* hexagonal AlZr3 [P-6m2], at the lattice parameters of MgZr3: HSE06 computed electronic band gap 0.00 eV; vs lab value: unstrained AlZr3 (Pm-3m): band gap 0 eV (a metal, no gap)
* orthorhombic PbZnS2 [Pmn21], at the lattice parameters of HgZnS2: TPSSh (remark: doubtful: a control may not isolate what it is meant to, or may not be quite as described) computed direct band gap 1.978 eV
* rhombohedral BeSn4SSe4 [R3m], at the lattice parameters of BeZn4SSe4: r2SCAN (remark: without LO-TO splitting) highest-frequency Γ mode without LO–TO splitting 429 cm^-1
* Sn3Si2 [I41/amd]: r2SCAN wavenumber of the lowest-lying optical phonon at the Brillouin zone centre (negative if imaginary) 40.24 cm^-1
* tetragonal Ti4NiCu [P4/mmm]: OFR2 DOS within ~0.2 eV of EF 0.666 states/eV per atom
* rhombohedral Ca2Cu3Sb [R-3m]: TM cell volume per atom 18.6 Å³ per atom
* Sr2PtI [P21/m]: HSE12 cell volume per atom 33.3 Å³ per atom
* rhombohedral KHCl2 [R-3m]: optPBE-vdW computed electronic band gap 5.30 eV
* rhombohedral Ba2In3Ge [R-3m]: PET-MAD-S 1.6 (machine-learned potential) cell volume per atom 29.7 Å³ per atom
* orthorhombic W2CoRh [Pmm2]: HSE06 cell volume per atom 13.6 Å³ per atom
* rhombohedral InGa7P8 [R3m]: HSE06 computed electronic band gap 1.96 eV
* orthorhombic Ba2PtAu [Amm2], at a pressure of 3 GPa: HSE06 computed electronic band gap 0.00 eV
* Heusler TiCu2Al, +2% biaxial strain in (110), no Poisson relaxation: PET-OMAD-S (machine-learned potential) wavenumber of the lowest-lying optical phonon at the Brillouin zone centre (negative if imaginary) 113.3 cm^-1
* trigonal SrCa2Se3 [P-3m1]: PET-OMat-S+D3(BJ) (machine-learned potential) compression modulus 49 GPa
* trigonal Li2Ta2SeS3 [P3m1], uniaxial [1-100] strain of -1.5%: r2SCAN wavenumber of the lowest-lying optical phonon at the Brillouin zone centre (negative if imaginary) 44.13 cm^-1, one-third of the trace of the high-frequency dielectric tensor 11.09, orientationally averaged refractive index in the long-wavelength limit 3.331
* Ca2Cu2Sn [Cmmm]: PBEsol enthalpy of formation -0.32 eV atom⁻¹